Computed values

orthorhombic Hf0.5Zr0.5O2 slab between the (111) surfaces of two TiN electrodes, with a further 5.6 O atoms per square nanometre, interstitial C (1.4 Å outside the electrode's outer plane that the polarization points towards; nearest its centre are C at 0.0 Å, Ti at 2.1 Å and Hf at 2.1 Å) in a stack
functional: PBEsol on r2SCAN geometries
remark: atoms' shifts narrowly missed their lab check; one small model of the interface; the oxide has a head-to-head domain wall; includes a wider rearrangement of the stack
initial-state O 1s binding energy shift due to the defect, for a single atom 3.0 Å from the defect centre: -0.21 eV
initial-state N 1s binding energy shift due to the defect, for a single atom 3.0 Å from the defect centre: -0.05 eV
mean initial-state N 1s core-electron binding energy shift (ΔCEBE) induced by the defect on 2 atoms lying 3.1 Å from its centre: -0.05 eV
initial-state O 1s binding energy shift due to the defect, for a single atom 3.1 Å from the defect centre: -0.10 eV
mean initial-state O 1s core-electron binding energy shift (ΔCEBE) induced by the defect on 2 atoms lying 3.2 Å from its centre: -0.14 eV
initial-state O 1s binding energy shift due to the defect, for a single atom 3.3 Å from the defect centre: -0.15 eV

SiO2/4H-SiC (polar faces, model 3), C dangling bond (backed by three Si, a C adatom on the hollow site) (charge +1; 0.3 Å into the amorphous SiO2 from the interface at the Si face (0001) of 4H-SiC; nearest its centre are C at 0.0 Å, Si at 2.0 Å and Si at 2.0 Å) in a stack
functional: PBEsol on HSE06 geometries
remark: atoms' shifts narrowly missed their lab check; one small model of the interface
initial-state O 1s binding energy shift due to the defect, for a single atom 3.4 Å from the defect centre: 0.25 eV
initial-state Si 2p binding energy shift due to the defect, for a single atom 3.6 Å from the defect centre: 0.48 eV
mean initial-state Si 2p core-electron binding energy shift (ΔCEBE) induced by the defect on 2 atoms lying 3.7 Å from its centre: 0.48 eV
initial-state O 1s binding energy shift due to the defect, for a single atom 3.7 Å from the defect centre: 0.27 eV
mean initial-state C 1s core-electron binding energy shift (ΔCEBE) induced by the defect on 2 atoms lying 3.8 Å from its centre: 0.53 eV

SiO2 on Si(001) (model 2), interstitial H (charge +1; 5.4 Å into the amorphous SiO2 from the interface; nearest its centre are H at 0.0 Å, O at 1.0 Å and O at 2.1 Å) in a stack
functional: PBEsol on HSE06 geometries
remark: atoms' shifts narrowly missed their lab check; one small model of the interface
initial-state O 1s binding energy shift due to the defect, for a single atom 1.0 Å from the defect centre: 3.64 eV
initial-state O 1s binding energy shift due to the defect, for a single atom 2.1 Å from the defect centre: 1.23 eV
initial-state Si 2p binding energy shift due to the defect, for a single atom 2.3 Å from the defect centre: 1.61 eV
initial-state Si 2p binding energy shift due to the defect, for a single atom 2.4 Å from the defect centre: 1.64 eV
initial-state O 1s binding energy shift due to the defect, for a single atom 2.7 Å from the defect centre: 1.23 eV
defect-induced chemical shift of the oxygen 1s binding energy (initial state, one atom, lower-valued of 2 environments at 2.8 Å from the defect centre): 0.79 eV